{"formula": "WSi2", "sg": "I4/mmm", "case": "free-standing 2 nm diameter [110] nanowire, 106 atoms per repeat, as W36Si70", "xc": "RPBE on rescaled r2SCAN geometries", "remark": "not checked against measurements", "excess energy over the bulk crystal (0 K, surplus atoms referred to W metal) [eV/atom]": 0.393, "excess energy per nominal surface area (0 K, surplus atoms referred to W metal) [J/m²]": 2.29}